DFT results

In4Mg3 (Cmmm, #65) | DFT (r2SCAN) | reflectance (450 nm) 84 % | reflectance (550 nm) 84 % | reflectance (633 nm) 83 % | reflectance (650 nm) 84 %
NiLaO2 (P4/mmm, #123) | r2SCAN+U | reflectance (450 nm) 23 % | reflectance (550 nm) 18 % | reflectance (633 nm) 18 % | reflectance (650 nm) 18 %
Ga2InPt (Cmcm, #63) | DFT (r2SCAN) | reflectance (450 nm) 64 % | reflectance (550 nm) 68 % | reflectance (633 nm) 65 % | reflectance (650 nm) 65 %
Ag2MgSr2 (C2/m, #12) | DFT (r2SCAN) | reflectance (450 nm) 69 % | reflectance (550 nm) 72 % | reflectance (633 nm) 74 % | reflectance (650 nm) 74 %
Sc4S3 (Cmmm) | DFT (r2SCAN) | reflectance (450 nm) 47 % | reflectance (550 nm) 58 % | reflectance (633 nm) 60 % | reflectance (650 nm) 60 %
TiInCuTe3 (P21/m, #11) | r2SCAN+rVV10 | reflectance (450 nm) 42 % | reflectance (550 nm) 46 % | reflectance (633 nm) 49 % | reflectance (650 nm) 49 %
Al2GaLa6 (Immm, #71) | DFT (r2SCAN) | reflectance (450 nm) 60 % | reflectance (550 nm) 63 % | reflectance (633 nm) 62 % | reflectance (650 nm) 62 %
PdLa2Si (Amm2, #38) | DFT (r2SCAN) | reflectance (450 nm) 43 % | reflectance (550 nm) 49 % | reflectance (633 nm) 50 % | reflectance (650 nm) 51 %
Cu2RuSc (P4/mmm, #123) | DFT (r2SCAN) | reflectance (450 nm) 59 % | reflectance (550 nm) 62 % | reflectance (633 nm) 59 % | reflectance (650 nm) 59 %
Ga2AuMg (Cmcm, #63) | DFT (r2SCAN) | reflectance (450 nm) 67 % | reflectance (550 nm) 62 % | reflectance (633 nm) 61 % | reflectance (650 nm) 62 %
Ga3La4 (R-3, #148) | DFT (r2SCAN) | reflectance (450 nm) 61 % | reflectance (550 nm) 63 % | reflectance (633 nm) 60 % | reflectance (650 nm) 60 %
Th2Ge (I4/mcm, #140) | DFT (r2SCAN) | reflectance (450 nm) 63 % | reflectance (550 nm) 63 % | reflectance (633 nm) 63 % | reflectance (650 nm) 64 %
Sr2Ir2InSn3 (Cm) | DFT (r2SCAN) | reflectance (450 nm) 43 % | reflectance (550 nm) 42 % | reflectance (633 nm) 48 % | reflectance (650 nm) 49 %
Bi4Pd6Ca (P-6m2, #187) | DFT (r2SCAN) | reflectance (450 nm) 45 % | reflectance (550 nm) 48 % | reflectance (633 nm) 56 % | reflectance (650 nm) 58 %
AlCu3Zr2 (P63/mmc, #194) | DFT (r2SCAN) | reflectance (450 nm) 56 % | reflectance (550 nm) 56 % | reflectance (633 nm) 60 % | reflectance (650 nm) 60 %
Zr6CoAs2 (P-62m) | DFT (r2SCAN) | reflectance (450 nm) 50 % | reflectance (550 nm) 54 % | reflectance (633 nm) 53 % | reflectance (650 nm) 54 %
Ga4Pt2La3 (C2/m, #12) | DFT (r2SCAN) | reflectance (450 nm) 48 % | reflectance (550 nm) 51 % | reflectance (633 nm) 57 % | reflectance (650 nm) 58 %
Ru2BaGe2B (P4/mmm, #123) | DFT (r2SCAN) | reflectance (450 nm) 33 % | reflectance (550 nm) 42 % | reflectance (633 nm) 46 % | reflectance (650 nm) 47 %
In5ZnMg6 (P2/m, #10) | DFT (r2SCAN) | reflectance (450 nm) 83 % | reflectance (550 nm) 84 % | reflectance (633 nm) 79 % | reflectance (650 nm) 77 %
DyNi3Al9 (R32) | DFT (r2SCAN) | reflectance (450 nm) 55 % | reflectance (550 nm) 51 % | reflectance (633 nm) 49 % | reflectance (650 nm) 50 %
Pd3IrGe2 (Ibam, #72) | DFT (r2SCAN) | reflectance (450 nm) 50 % | reflectance (550 nm) 52 % | reflectance (633 nm) 55 % | reflectance (650 nm) 55 %
Y6SbTe3Se2 (C2/m) | r2SCAN+rVV10 | reflectance (450 nm) 21 % | reflectance (550 nm) 21 % | reflectance (633 nm) 31 % | reflectance (650 nm) 37 %
Cu2ZrY (P4/mmm, #123) | DFT (r2SCAN) | reflectance (450 nm) 41 % | reflectance (550 nm) 46 % | reflectance (633 nm) 49 % | reflectance (650 nm) 49 %
Ir3Ta2B5 (Imm2, #44) | DFT (r2SCAN) | reflectance (450 nm) 52 % | reflectance (550 nm) 53 % | reflectance (633 nm) 54 % | reflectance (650 nm) 54 %